Formula & Symmetry & Functional & Remark & Result \\
\hline
monolayer WSSe (Se side down) on TiTe2 & - & r2SCAN+rVV10 with HSE06 band edges & this method failed a lab check: a barrier's change between two contacts, against spectra & φ$_{Bn}$ 1.61 eV; φ$_{Bp}$ 0.318 eV \\
Ag(110) [Fm$\bar{3}$m]/CaO(100) [Fm$\bar{3}$m], lattice match 2 & - & r2SCAN+rVV10 with HSE06 band edges & this method failed a lab check: a barrier's change between two metals on one substrate & φ$_{Bn}$ 2.89 eV; φ$_{Bp}$ 2.42 eV \\
Ba$_2$BN$_2$F & R$\bar{3}$m, rhombohedral & PBEsol & - & mean atomic volume 20.3 Å3/atom \\
In0.3125Ga0.6875As0.5625Sb0.4375/In0.25Al0.75As on In0.25Al0.75As(001) & - & HSE06 with spin–orbit coupling & - & conduction-band offset (In$_{0.25}$Al$_{0.75}$As minus In$_{0.3125}$Ga$_{0.6875}$As$_{0.5625}$Sb$_{0.4375}$) 0.434 eV; valence-band offset (In$_{0.3125}$Ga$_{0.6875}$As$_{0.5625}$Sb$_{0.4375}$ minus In$_{0.25}$Al$_{0.75}$As) 1.03 eV; theoretical band gap E$_g$ of In$_{0.3125}$Ga$_{0.6875}$As$_{0.5625}$Sb$_{0.4375}$ 0.466 eV; theoretical band gap E$_g$ of In$_{0.25}$Al$_{0.75}$As 1.93 eV \\